Calculated properties

1. TaPdHg2 (P4/mmm): PBEsol+DMFT largest lasting moment of a d shell in the paramagnet 0.030 μB, largest instantaneous moment of a d shell 0.720 μB, mass enhancement of the quasiparticles 1.010
2. rhombohedral V<sub>3</sub>W<sub>2</sub>C<sub>2</sub>N<sub>3</sub> (#160): PBEsol+DMFT largest lasting moment of a d shell in the paramagnet 0.800 μB, largest instantaneous moment of a d shell 1.944 μB, mass enhancement of the quasiparticles 1.435
3. orthorhombic CrNi<sub>3</sub>Al<sub>2</sub> (#65): PBEsol+DMFT largest lasting moment of a d shell in the paramagnet 3.463 μB, largest instantaneous moment of a d shell 3.712 μB
4. tetragonal Sc<sub>2</sub>FeIn (#123): PBEsol+DMFT largest lasting moment of a d shell in the paramagnet 0.241 μB, largest instantaneous moment of a d shell 1.693 μB, mass enhancement of the quasiparticles 1.230
5. monoclinic CdV<sub>2</sub>S<sub>6</sub> (#12), at the lattice parameters of MnV<sub>2</sub>S<sub>6</sub>: PBEsol+DMFT largest lasting moment of a d shell in the paramagnet 0.215 μB, largest instantaneous moment of a d shell 1.796 μB, mass enhancement of the quasiparticles 1.197
6. cubic NbPt<sub>3</sub> (#221): PBEsol+DMFT largest lasting moment of a d shell in the paramagnet 0.363 μB, largest instantaneous moment of a d shell 1.741 μB, mass enhancement of the quasiparticles 1.166
7. tetragonal TaRh<sub>2</sub>Al<sub>5</sub> (#139): PBEsol+DMFT largest lasting moment of a d shell in the paramagnet 0.018 μB, largest instantaneous moment of a d shell 1.099 μB, mass enhancement of the quasiparticles 1.045
8. orthorhombic BaCu<sub>2</sub>O<sub>3</sub> (#65), under biaxial strain of -1% in the (001) plane: PBEsol+DMFT largest lasting moment of a d shell in the paramagnet 0.778 μB, largest instantaneous moment of a d shell 0.916 μB
9. tetragonal HfMn<sub>2</sub>As<sub>2</sub> (#139), (110) in-plane biaxial strain of +1%, no out-of-plane cell relaxation: PBEsol+DMFT largest lasting moment of a d shell in the paramagnet 0.485 μB, largest instantaneous moment of a d shell 1.964 μB, mass enhancement of the quasiparticles 1.512
10. VFe2C (Pna21): PBEsol+DMFT largest lasting moment of a d shell in the paramagnet 0.420 μB, largest instantaneous moment of a d shell 1.817 μB, mass enhancement of the quasiparticles 1.497
11. tetragonal La326 (#139): PBEsol+DMFT largest lasting moment of a d shell in the paramagnet 1.415 μB, largest instantaneous moment of a d shell 1.618 μB
12. tetragonal WFe<sub>2</sub>Ni (#123), under biaxial strain of -0.8% in the (001) plane: PBEsol+DMFT largest lasting moment of a d shell in the paramagnet 0.512 μB, largest instantaneous moment of a d shell 1.822 μB, mass enhancement of the quasiparticles 1.682
13. cubic TiCo<sub>7</sub> (#225): PBEsol+DMFT largest lasting moment of a d shell in the paramagnet 0.501 μB, largest instantaneous moment of a d shell 1.617 μB, mass enhancement of the quasiparticles 1.786
14. orthorhombic Hf<sub>4</sub>Ti<sub>2</sub>SiGe<sub>3</sub> (#38), -1.2% uniaxial strain parallel to [100]: PBEsol+DMFT largest lasting moment of a d shell in the paramagnet 0.337 μB, largest instantaneous moment of a d shell 1.647 μB, mass enhancement of the quasiparticles 1.171
15. L10 PtCo (#123): PBEsol+DMFT (remark: not the ground state) largest lasting moment of a d shell in the paramagnet 1.172 μB, largest instantaneous moment of a d shell 1.760 μB, mass enhancement of the quasiparticles 2.640
16. TiNbV2N4 (P4/mmm): PBEsol+DMFT largest lasting moment of a d shell in the paramagnet 1.664 μB, largest instantaneous moment of a d shell 2.271 μB
17. monoclinic Ni<sub>4</sub>Sn<sub>3</sub>Sb (#8): PBEsol+DMFT largest lasting moment of a d shell in the paramagnet 0.061 μB, largest instantaneous moment of a d shell 0.966 μB, mass enhancement of the quasiparticles 1.212
18. tetragonal NbMo<sub>2</sub>O<sub>6</sub> (#136): PBEsol+DMFT largest lasting moment of a d shell in the paramagnet 0.356 μB, largest instantaneous moment of a d shell 1.679 μB, mass enhancement of the quasiparticles 1.514
19. orthorhombic RhCo<sub>2</sub>Cu<sub>2</sub>Al (#44): PBEsol+DMFT largest lasting moment of a d shell in the paramagnet 1.131 μB, largest instantaneous moment of a d shell 1.684 μB, mass enhancement of the quasiparticles 2.926
20. orthorhombic CoTl<sub>2</sub> (#70): PBEsol+DMFT largest lasting moment of a d shell in the paramagnet 0.896 μB, largest instantaneous moment of a d shell 1.612 μB, mass enhancement of the quasiparticles 2.558
21. Cu7Co (I4/mmm): PBEsol+DMFT largest lasting moment of a d shell in the paramagnet 1.158 μB, largest instantaneous moment of a d shell 1.653 μB, mass enhancement of the quasiparticles 2.978
22. tetragonal FePd<sub>4</sub>Zn (#123), applied [110]–[001] shear of +3.6%: PBEsol+DMFT (remark: not the ground state) largest lasting moment of a d shell in the paramagnet 2.870 μB, largest instantaneous moment of a d shell 2.999 μB
23. tetragonal MnFe<sub>4</sub>Pt<sub>15</sub> (#123): PBEsol+DMFT largest lasting moment of a d shell in the paramagnet 4.021 μB, largest instantaneous moment of a d shell 4.118 μB
24. rhombohedral Ta<sub>2</sub>Cr<sub>3</sub>Fe (#166): PBEsol+DMFT largest lasting moment of a d shell in the paramagnet 0.640 μB, largest instantaneous moment of a d shell 1.961 μB, mass enhancement of the quasiparticles 1.371